| Compound | Space group | Method | Result |
|---|---|---|---|
| AcPbKCl6 | P42nm | r²SCAN+rVV10 | closest Ac–Cl contact distance 2.88 Å; closest Pb–Cl contact distance 2.88 Å; closest K–Cl contact distance 3.01 Å |
| Ga4Ru3Ni | Pmmm | r2SCAN | closest Ru–Ga contact distance 2.50 Å; closest Ni–Ga contact distance 2.57 Å |
| ZnLa5Te4 | I4/m | r²SCAN+rVV10 | closest La–Zn contact distance 3.11 Å; closest La–Te contact distance 3.22 Å |
| La2AsH3 | C2/m | r2SCAN | closest H–H contact distance 2.19 Å; closest La–H contact distance 2.30 Å; closest La–As contact distance 3.09 Å |
| In2PdNa2O6 | C2/m | r2SCAN | closest Pd–O contact distance 2.01 Å; closest In–O contact distance 2.17 Å; closest Na–O contact distance 2.37 Å |
| AgCoCl3 | C2/c | r²SCAN+U+rVV10 | closest Co–Cl contact distance 2.25 Å; closest Ag–Cl contact distance 2.62 Å |
| Ga2IrRh4Cr | P4/mmm | r2SCAN | closest Cr–Rh contact distance 2.62 Å; closest Rh–Ga contact distance 2.62 Å; closest Rh–Ir contact distance 2.69 Å |
| Zn3RuSc4 | P4/mmm | r2SCAN | closest Sc–Ru contact distance 2.77 Å; closest Sc–Zn contact distance 2.88 Å |
| NpPdCd2O6 | C2/m | r2SCAN | closest Np–O contact distance 1.91 Å; closest Pd–O contact distance 2.01 Å; closest Cd–O contact distance 2.16 Å |
| Rb2LaGaO4 | I-4 | r2SCAN | closest Ga–O contact distance 1.86 Å; closest La–O contact distance 2.27 Å; closest Rb–O contact distance 2.81 Å |
| KNi2O4 | P-1 | r²SCAN+U | closest Ni–O contact distance 1.85 Å; closest K–O contact distance 2.65 Å |
| Ru2CaRbO8 | P-3m1 | r2SCAN | closest Ru–O contact distance 1.72 Å; closest Ca–O contact distance 2.31 Å; closest Rb–O contact distance 3.00 Å |
| MnSiPO | Pmc21 | r2SCAN | closest Si–O contact distance 1.63 Å; closest Si–P contact distance 2.24 Å; closest Mn–P contact distance 2.50 Å |
| Sn2Te3 | Pnma | r²SCAN+rVV10 | closest Sn–Te contact distance 2.89 Å; closest Te–Te contact distance 3.03 Å |
| PbCs3F6 | P21/c | r2SCAN | closest Pb–F contact distance 2.25 Å; closest Cs–F contact distance 2.88 Å |
| Hf2Ni2Si3 | Cmcm | r2SCAN | closest Ni–Si contact distance 2.23 Å; closest Hf–Si contact distance 2.70 Å |
| C12H28N12O2 | P-1 | r²SCAN+rVV10 | closest H–O contact distance 0.99 Å; closest C–H contact distance 1.08 Å; closest N–N contact distance 1.27 Å; closest C–N contact distance 1.34 Å |
| ZrMg3 | P4/nmm | r2SCAN | closest Mg–Mg contact distance 3.09 Å; closest Zr–Zr contact distance 3.09 Å |
| ZrCoKS3 | Cmcm | r2SCAN | closest Co–S contact distance 2.25 Å; closest Zr–S contact distance 2.59 Å; closest K–S contact distance 3.14 Å |
| Cr2ZnC | P63/mmc | r2SCAN | closest Cr–C contact distance 1.98 Å; closest Cr–Zn contact distance 2.69 Å |
| TiHfN | C2/m | r2SCAN | closest Ti–N contact distance 2.10 Å; closest Hf–N contact distance 2.22 Å |
| Mg2Ir3Sn | P-3m1 | r2SCAN | closest Mg–Ir contact distance 2.66 Å; closest Ir–Sn contact distance 2.71 Å |
| U3SrBa2N8 | R3m | r2SCAN | closest U–N contact distance 2.15 Å; closest Sr–N contact distance 2.48 Å; closest Ba–N contact distance 2.63 Å |
| PdRhZr2 | Amm2 | r2SCAN | closest Zr–Rh contact distance 2.69 Å; closest Zr–Pd contact distance 2.78 Å |
| CH5S | Cc | r²SCAN+rVV10 | closest C–H contact distance 1.09 Å; closest H–S contact distance 1.35 Å |
| CsAg3Cl6 | P1 | r²SCAN+rVV10 | closest Ag–Cl contact distance 2.42 Å; closest Cs–Cl contact distance 3.29 Å |
| AlY3 | P63/mmc | r2SCAN | closest Y–Y contact distance 3.27 Å; closest Y–Al contact distance 3.33 Å |
| PtAsBr | P42/mmc | r²SCAN+rVV10 | closest Pt–As contact distance 2.45 Å; closest Pt–Br contact distance 2.61 Å |
| V4C3 | R-3m | r2SCAN | closest V–C contact distance 1.98 Å |
| Cu12Ba4Rb6Se13 | Im-3 | r²SCAN+rVV10 | closest Cu–Se contact distance 2.38 Å; closest Ba–Se contact distance 3.25 Å; closest Rb–Se contact distance 3.38 Å |
| PdNi2CoSc4 | R-3m | r2SCAN | closest Sc–Ni contact distance 2.69 Å; closest Sc–Co contact distance 2.70 Å; closest Sc–Pd contact distance 2.79 Å |
| Zn4Cu2Sr3 | P-6m2 | r2SCAN | closest Cu–Cu contact distance 2.52 Å; closest Cu–Zn contact distance 2.52 Å; closest Zn–Zn contact distance 2.52 Å; closest Sr–Cu contact distance 3.24 Å; closest Sr–Zn contact distance 3.32 Å |